Computed values

We ran r2SCAN on V3MnC2 (space group Pc) and found that its ρ is 6.00 g/cm^3, its E_hull (compound itself excluded from the hull) is 115 meV per atom, its cohesion energy is 5.83 eV atom⁻¹ and its density of states at the Fermi level is 0.48 per eV per atom. We ran r2SCAN on PbBr2 (lead dibromide) (space group Fm-3m) and found that its ρ is 6.09 g/cm^3, its E_hull (compound itself excluded from the hull) is 40 meV per atom and its cohesion energy is 2.86 eV atom⁻¹. Experiment gives PbBr2 (Pnma) a density of 6.66 g/cm³ and a cohesive energy of 2.4 eV per atom. When Cu3PdSbSe5 (space group P2_1/m) is calculated with r2SCAN+rVV10, the ρ is 6.34 g/cm^3, the E_hull (compound itself excluded from the hull) is 59 meV per atom and the cohesion energy is 3.53 eV atom⁻¹. We ran r2SCAN on LiBa2Ge3 (space group P6/mmm) and found that its ρ is 4.93 g/cm^3, its E_hull (compound itself excluded from the hull) is 31 meV per atom, its cohesion energy is 3.52 eV atom⁻¹ and its density of states at the Fermi level is 0.35 per eV per atom. When MgBeSe2 (space group Pna2_1) is calculated with r2SCAN+rVV10, the ρ is 3.75 g/cm^3, the E_hull (compound itself excluded from the hull) is 48 meV per atom and the cohesion energy is 3.94 eV atom⁻¹. When CuB2O4 (space group P42/mnm) is calculated with r2SCAN+U, the ρ is 4.34 g/cm^3 and the E_hull (compound itself excluded from the hull) is 149 meV per atom. In the lab, CuB2O4 (tetragonal, I-42d) shows a density of 3.859 g/cm³. We ran r2SCAN+D4 on C20H2O10N20Se18 (space group P-1) and found that its ρ is 3.05 g/cm^3 and its E_hull (compound itself excluded from the hull) is 479 meV per atom. When CuNiO3 (space group R3c) is calculated with r2SCAN, the ρ is 6.18 g/cm^3, the E_hull (compound itself excluded from the hull) is 42 meV per atom and the cohesion energy is 4.23 eV atom⁻¹. We ran r2SCAN on Bi2S5 (space group C2) and found that its ρ is 4.76 g/cm^3, its E_hull (compound itself excluded from the hull) is 25 meV per atom and its cohesion energy is 3.04 eV atom⁻¹. We ran r2SCAN+rVV10 on LaHf3As4 (space group P6_3/mmc) and found that its ρ is 9.33 g/cm^3, its E_hull (compound itself excluded from the hull) is 29 meV per atom, its cohesion energy is 5.88 eV atom⁻¹ and its density of states at the Fermi level is 0.32 per eV per atom. We ran r2SCAN+rVV10 on ZnSnSb2 (zinc tin antimonide) (space group P-4m2) and found that its ρ is 5.72 g/cm^3, its E_hull (compound itself excluded from the hull) is -37 meV per atom, its cohesion energy is 2.76 eV atom⁻¹ and its density of states at the Fermi level is 0.02 per eV per atom. As measured, ZnSnSb2 (phase not stated) has a density of 5.67 g/cm³ (298 K, X-ray). When SnO2(N2O4) (space group P2_1/c) is calculated with r2SCAN+rVV10, the ρ is 3.29 g/cm^3, the E_hull (compound itself excluded from the hull) is 104 meV per atom and the cohesion energy is 4.05 eV atom⁻¹. When RhTaMoO7 (space group P21212) is calculated with r2SCAN+rVV10, the ρ is 7.31 g/cm^3, the E_hull (compound itself excluded from the hull) is 1 meV per atom and the cohesion energy is 6.19 eV atom⁻¹. When BiPO4 (bismuth orthophosphate) (space group C2/c) is calculated with r2SCAN, the ρ is 8.30 g/cm^3, the E_hull (compound itself excluded from the hull) is 482 meV per atom and the cohesion energy is 4.44 eV atom⁻¹. When BiPO4 (P21/m) is measured, the density is 6.323 g/cm³. When LiGaO2 (lithium metagallate) (space group Cmc2_1) (spin polarisation off) is calculated with r2SCAN+U, the ρ is 5.01 g/cm^3. In experiments on LiGaO2 (orthorhombic, class 2mm, Pna21), the density is 4.19 g/cm³. When NbPTe3Se (space group P4/nmm) is calculated with r2SCAN+rVV10, the ρ is 6.39 g/cm^3, the E_hull (compound itself excluded from the hull) is 210 meV per atom, the cohesion energy is 3.66 eV atom⁻¹ and the density of states at the Fermi level is 0.69 per eV per atom. When Pt2TiGe (space group I4/mmm) is calculated with r2SCAN, the ρ is 13.67 g/cm^3, the cohesion energy is 5.69 eV atom⁻¹ and the density of states at the Fermi level is 0.294 per eV per atom. When MgSnP2 (space group Pbam) is calculated with r2SCAN, the ρ is 3.35 g/cm^3, the E_hull (compound itself excluded from the hull) is 43 meV per atom and the cohesion energy is 3.30 eV atom⁻¹. We ran r2SCAN on Nb4Ge3 (space group C2/m) and found that its ρ is 8.41 g/cm^3, its E_hull (compound itself excluded from the hull) is 22 meV per atom, its cohesion energy is 5.83 eV atom⁻¹ and its density of states at the Fermi level is 0.36 per eV per atom. We ran r2SCAN+rVV10 on CoRhZrTe6 (space group P3m1) and found that its ρ is 7.36 g/cm^3, its E_hull (compound itself excluded from the hull) is 45 meV per atom, its cohesion energy is 4.07 eV atom⁻¹ and its density of states at the Fermi level is 0.49 per eV per atom. When Sc4Mo2C3O3 (space group P-3m1) is calculated with r2SCAN, the ρ is 5.76 g/cm^3, the cohesion energy is 6.66 eV atom⁻¹ and the density of states at the Fermi level is 0.304 per eV per atom. We ran r2SCAN on ZnInGeN3 (space group P21) and found that its ρ is 6.45 g/cm^3, its E_hull (compound itself excluded from the hull) is 22 meV per atom and its cohesion energy is 3.92 eV atom⁻¹. When HfNbNi2 (space group R3m) is calculated with r2SCAN, the ρ is 11.03 g/cm^3, the E_hull (compound itself excluded from the hull) is 73 meV per atom, the cohesion energy is 5.83 eV atom⁻¹ and the density of states at the Fermi level is 0.86 per eV per atom. We ran r2SCAN on Pa2CrSi2 (space group C2/m) (spin polarisation off) and found that its ρ is 10.22 g/cm^3, its cohesion energy is 5.46 eV atom⁻¹ and its density of states at the Fermi level is 1.107 per eV per atom. We ran r2SCAN on Li2Cu2O3 (space group P-1) and found that its ρ is 4.65 g/cm^3, its E_hull (compound itself excluded from the hull) is 28 meV per atom and its cohesion energy is 4.08 eV atom⁻¹. We ran r2SCAN on Sc2InN2 (space group P4/nmm) and found that its ρ is 5.37 g/cm^3, its E_hull (compound itself excluded from the hull) is 17 meV per atom, its cohesion energy is 5.73 eV atom⁻¹ and its density of states at the Fermi level is 0.11 per eV per atom. When RhMo2Te4 (space group P-1) is calculated with r2SCAN+rVV10, the ρ is 7.62 g/cm^3, the E_hull (compound itself excluded from the hull) is 9 meV per atom, the cohesion energy is 4.32 eV atom⁻¹ and the density of states at the Fermi level is 0.35 per eV per atom. We ran r2SCAN+rVV10 on Mn7Rh8P (space group Pm-3m) and found that its ρ is 9.43 g/cm^3, its E_hull (compound itself excluded from the hull) is -1 meV per atom, its cohesion energy is 5.12 eV atom⁻¹ and its density of states at the Fermi level is 0.57 per eV per atom. We ran r2SCAN+U on Ca3CuOsO6 (space group R-3c) and found that its ρ is 5.75 g/cm^3. We ran r2SCAN on Ti11S2 (space group C2/m) and found that its ρ is 4.65 g/cm^3, its E_hull (compound itself excluded from the hull) is 47 meV per atom, its cohesion energy is 4.94 eV atom⁻¹ and its density of states at the Fermi level is 0.99 per eV per atom. When ZnInPTe (space group R3m) is calculated with r2SCAN+rVV10, the ρ is 5.26 g/cm^3 and the cohesion energy is 3.03 eV atom⁻¹. We ran r2SCAN on Co2RhSi (space group Pnma) and found that its ρ is 8.81 g/cm^3, its E_hull (compound itself excluded from the hull) is 89 meV per atom, its cohesion energy is 5.24 eV atom⁻¹ and its density of states at the Fermi level is 0.58 per eV per atom.